According to DFT-r2SCAN, ferroelectric orthorhombic hafnium(IV) oxide (biaxially strained by -3% in the (001) plane) has a longest Hf bond length in the first coordination shell of 2.193 angstrom and a lattice strain Δd/d$_{0}$ of the (001) planes of 2.016 %.
According to r2SCAN+D3(BJ), Ga$_{3}$Hg$_{3}$S$_{3}$Te$_{2}$Se (space group P31m, trigonal) has a theoretical density of 6.832 g/cm³, a mean nearest-neighbour (NN) spacing of 2.517 angstrom, a lattice parameter a of 6.157 angstrom, a c-axis length of 9.188 angstrom and an average Hg-site bond length (4 nearest neighbors) of 2.829 angstrom.
At the PET-MAD-S 1.6 (machine-learned potential) level, GaSrCaSi (space group Amm2, orthorhombic) shows a volume of 27 Å3/atom.
According to rev-vdW-DF2, MoNbS$_{3}$Se (space group P3m1, trigonal) (uniaxial strain ∥ [11-20]: +1.5%) has a volume of 20 Å3/atom.